* GaN, point defect Mn_Ga, q = +2, 2 unpaired spins: HSE06 (remark: from a small supercell, whose images affect the defect strongly) smallest eigenvalue of the on-site force-constant matrix of Mn 25.7 eV/Å², on-site IFC of Mn (intermediate axis) 27.1 eV/Å², Mn self-force constant along the stiffest principal axis 27.1 eV/Å²